First-principles data

| Formula | Case | Theory | Remark | Result |
|---|---|---|---|---|
| clean Cu(111) | reaction C12H28NSi* + H2O → SiMe2(nOct)(NMe2) + OH* at a full inhibitor layer of (dimethylamino)dimethyl(octyl)silane (bound by SiMe2(nOct)(NMe2) → SiC12H28N* + ½ H2; 1.3 per nm²), surface cell area 1.48 nm² | r2SCAN+rVV10 | crowded by its periodic images | H-C distance at the transition state (a bond that the reaction forms) 1.39 Å; O-H distance at the transition state (a bond that the reaction breaks) 1.25 Å; C-Cu distance at the transition state (a bond that the reaction breaks, shortest of 3) 2.35 Å; C-Cu distance at the transition state (a bond that the reaction breaks, longest of 3) 3.11 Å; N-Cu distance at the transition state (a bond that the reaction breaks) 2.29 Å; lower bound on the transition state's imaginary frequency 1303 cm-1 |
| bare W(110) | reaction [C4H9S]* + Ru(EtCp)2 → EtCp* + [C4H9S]Ru(EtCp) (Ru(EtCp)2 = bis(ethylcyclopentadienyl)ruthenium) at a full inhibitor layer of butanethiol (bound by BuSH → C4H9S* + ½ H2; 6.1 per nm²), 1.48 nm² cell, gas at 10 Pa | transition-state theory on rev-vdW-DF2//r2SCAN+rVV10 | not checked against measurements; an inhibitor lifts off the surface, over an unknown barrier; from a constrained structure, not a true saddle; its electronic state is in doubt; with estimated vibrations | log10 of the rate constant of the reaction from the adsorbed state in s⁻¹ (250 °C) -65.3 |
| bare TiN(100) | reaction [C6H5S]* + Mo(CO)6 → [C6H5S]Mo(CO)5* + CO at a full inhibitor layer of benzenethiol (bound by PhSH → C6H5S* + ½ H2; 2.8 per nm²), less one molecule per cell,, 1.78 nm² cell, gas at 10 Pa | transition-state theory on r2SCAN+rVV10 | not checked against measurements; with estimated vibrations | log10 of the reverse rate constant in s⁻¹ (250 °C) 9.3; log10 of the reaction probability per collision (250 °C) -9.3 |
| amorphous HfO<sub>2</sub> surface with an OH density of 6.7 nm⁻² | reaction MoCp2H2 → MoH(C5H5)2* + H* (MoCp2H2 = bis(cyclopentadienyl)dihydridomolybdenum), 1.19 nm² slab cell, gas phase at 10 Pa | transition-state theory on r2SCAN+rVV10 | this method missed its lab check on sticking probabilities; from a constrained structure, not a true saddle; one patch of a glass that a learned potential made; with estimated vibrations | log10 of the prefactor of the reaction from the adsorbed state in s⁻¹ (250 °C) 12.2; log10 of the rate constant of the reaction from the adsorbed state in s⁻¹ (250 °C) -11.8 |
| bare Ru(0001) | tris(acetylacetonato)ruthenium adsorbed, 1.57 nm² cell | transition-state theory on optB88-vdW//r2SCAN+rVV10 | not checked against measurements; crowded by its periodic images; the adsorbed molecule has a nearly broken bond | Arrhenius activation energy of molecular desorption (250 °C) 3.99 eV; log10 of the rate constant of molecular desorption in s⁻¹ (150 °C) -24.7; log10 of the rate constant of molecular desorption in s⁻¹ (250 °C) -15.5; log10 of the rate constant of molecular desorption in s⁻¹ (350 °C) -9.4; log10 of the rate constant of molecular desorption in s⁻¹ (450 °C) -5.0 |
| wurtzite CoO(0001) with 5.7 bridging OH per nm² (a model of cobalt's native oxide) | reaction O-H* + Mo(NtBu)2(NMe2)2 → O-Mo(NtBu)2(NMe2)* + HNMe2 (Mo(NtBu)2(NMe2)2 = bis(tert-butylimido)bis(dimethylamido)molybdenum), 1.40 nm² cell | optB88-vdW//r2SCAN+rVV10 | not checked against measurements; this method nearly closes the oxide's gap | reaction energy (from the separated reactants to the adsorbed products) -2.54 eV; reaction energy (from the separated reactants to the separated products) -1.62 eV; desorption energy of the gaseous product 0.93 eV |
| amorphous SiO<sub>2</sub> surface with an OH density of 4.1 nm⁻² | TiBr4 adsorbed on a full inhibitor layer of (dimethylamino)trimethylsilane (bound by SiMe3(NMe2) + H* → SiC3H9* + C2H7N; 2.8 per nm²), surface cell area 1.45 nm² | transition-state theory on ωB97M-V//r2SCAN+rVV10 | not checked against measurements; one patch of a glass that a learned potential made; the slab has a lower form; with estimated vibrations | log10 of the rate constant of molecular desorption in s⁻¹ (250 °C) 12.7 |
| bare Ir(111) | tetrakis(dimethylamido)hafnium adsorbed, 1.02 nm² cell | transition-state theory on r2SCAN+rVV10 | - | Arrhenius activation energy of molecular desorption (250 °C) 4.03 eV; log10 of the prefactor of molecular desorption in s⁻¹ (250 °C) 24.0; log10 of the rate constant of molecular desorption in s⁻¹ (150 °C) -23.9; log10 of the rate constant of molecular desorption in s⁻¹ (250 °C) -14.7; log10 of the rate constant of molecular desorption in s⁻¹ (350 °C) -8.5; log10 of the rate constant of molecular desorption in s⁻¹ (450 °C) -4.1 |
| native-oxide model for ruthenium consisting of a disordered RuO<sub>2</sub> layer on Ru(0001) with 3.8 OH per square nanometre | reaction RuCp2 → Ru(C5H5)* + C5H5* (RuCp2 = bis(cyclopentadienyl)ruthenium), surface cell area 1.57 nm² | rev-vdW-DF2//r2SCAN+rVV10 | r2SCAN+rVV10 missed its lab check on barriers; a lower path may exist; a structure isn't fully relaxed; its electronic state is in doubt; one patch of a glass that a learned potential made; the saddle may be that of another motion | activation barrier (from the adsorbed state) 1.65 eV; transition-state energy (relative to the separated reactants) 0.75 eV |